Computed values

Q: What does r²SCAN+rVV10 give for the reaction PH3(g) → PH2* + H* (dissociative adsorption) at the two atoms of one dimer (bare Si and bare Si) on clean strained Si(001)-(2×1), ε∥ = +3.0% (periodic surface cell, 2.51 nm²) (remark: this method missed its lab check on barriers)?
A: The activation energy from the adsorbed state is 0.65 eV, the transition state energy with respect to the isolated reactants is -0.64 eV and the reverse barrier height Eb,rev is 1.81 eV.

Task: estimate the ωB97M-V//r²SCAN+rVV10 result for the etch step (*O)SiF3 + HF(g) + H2O(g) → *OH + H2O(g) + SiF4(g) (HF breaking the last Si-O back bond, with H2O as the proton's relay; once the site has reacted with 1 HF) on amorphous SiO₂ with an OH coverage of 4.1 nm⁻² (initial bond lengths at one Si site: Si–F 1.56, 1.57, 1.57 Å, Si–O 1.59 Å, cell area 1.45 nm²) (remark: r2SCAN+rVV10 missed its lab check on barriers; a barrierless path may exist; one patch of a glass that a learned potential made; one site of one small amorphous model; the surface is metastable, as it has a lower form).
Answer: activation energy from the adsorbed state 0.39 eV, TS energy relative to separated reactants -0.82 eV, energy barrier of the back reaction from an intermediate 0.21 eV and maximum energy climb along the path through desorption, from any state to a later one 1.13 eV

Q: What does rev-vdW-DF2//r²SCAN+rVV10 give for the reaction H* + H* → H2(g) (recombinative desorption) at the two atoms of one dimer (Ge-H and Ge-H) on otherwise clean Si0.5Ge0.5(001)-2×1, strained to the lattice of Si (−2.0%) (2.36 nm² cell) (remark: r2SCAN+rVV10 missed its lab check on barriers; a higher saddle may lie on the way; one random arrangement of the alloy; other bonds change too; the surface rearranged as it relaxed)?
A: The activation barrier is 1.73 eV and the reverse barrier height with respect to the products in their adsorbed state is 0.98 eV.

Task: estimate the ωB97M-V//r²SCAN+rVV10 result for the ligand transfer F* + HCl → Cl* + HF, which hands Cl to a top Si atom (originally bonded to 3 N and 1 F) on β-Si₃N₄(0001) facet functionalized with F at 6.0/nm² and NH at 6.0/nm² (1.50 nm^2 surface supercell) (remark: r2SCAN+rVV10 missed its lab check on barriers).
Answer: activation energy from the adsorbed state 2.23 eV, TS energy relative to separated reactants 1.98 eV, energy barrier of the back reaction from the adsorbed products 1.59 eV and maximum energy climb along the path through desorption, from any state to a later one 2.23 eV